Calculated properties

At the r2SCAN level, AlInZn4O7 (space group P63/mmc) shows an E_f of -1.99 eV/atom. According to MACE-MPA-0+D3(BJ) (machine-learned potential), Y3Si6N11 (space group P4bm) (at 12 GPa) has a mean atomic volume of 10.9 Å³ per atom. At the PBE level, InSc3O6 (space group R3) (-2.4% axial strain in the [0001] direction) shows a total energy per atom referenced to zero strain of 4.215 meV/atom and a uniaxial normal stress (compression negative) of -4.309 GPa. According to MACE-MPA-0 (machine-learned potential), AuIn2Sb3 (space group P-3m1) has a C44 of 16.70 GPa. At the PBEsol level, gallium antimonide-I shows a cell length a of 6.112 angstrom, a mass density of 5.571 g/cm^3 and an average nearest-neighbor distance ⟨dNN⟩ of 2.646 angstrom. In experiments on GaSb (F-43m), a = 6.095 Å (zincblende, 77 K) and the density is 5.61 g/cm³ (300 K). According to PBE, TeMoO6 (space group P4/mmm) (remark: doubtful) has a mean atomic volume of 14.0 Å³ per atom. According to LDA, V2ScN2I (space group P-6m2) (remark: doubtful: it includes the strain energy of another functional's geometry) has an E_f of -1.06 eV/atom. According to PET-OMAD-S (machine-learned potential), Al10W3NbTi2 (space group P4mm) has a lowest q = 0 optical phonon frequency ν_opt (minus sign if imaginary) of 61.48 1/cm. According to r2SCAN, Ni4FeLa (space group P-6m2) ((11-20) biaxial strain, ε = +2.4%) has a magnetic moment per atom of 0.69 Bohr magnetons per atom. At the MACE-MPA-0 (machine-learned potential) level, Co6Fe5Ti (space group P2/m) (remark: without LO-TO splitting) shows an ω_max(Γ) of 278 1/cm. According to CHGNet 0.3.0 (machine-learned potential), Al2S3 (aluminum sulfide) (space group R-3) has a mean atomic volume of 17.7 Å³ per atom. At the PET-OMAD-S (machine-learned potential) level, KNbH3 (space group Pm-3m) (-1% biaxial strain in the (111) plane) (remark: without LO-TO splitting) shows an ω_max(Γ) of 1385 1/cm. At the optB88-vdW level, NbTa2CN2 (space group Cm) (Cm-type order, 67% pairs of dissimilar atoms) (remark: doubtful: it includes the strain energy of another functional's geometry) shows an E_f of -1.04 eV/atom. At the PET-OMAD-S (machine-learned potential) level, Na2TiO3 (space group C2/c) (+1% uniaxial strain along [001]) shows a total energy per atom referenced to zero strain of 0.546 meV/atom and a uniaxial normal stress (compression negative) of 1.610 GPa. At the PBEsol level, ordered PtPdSi0.5Ge1.5 (space group Pm) shows an E_f of -0.57 eV/atom. At the PBE0 level, Ag3Na3O2I2 (space group P-4m2) shows a computed lowest direct bandgap of 3.544 eV.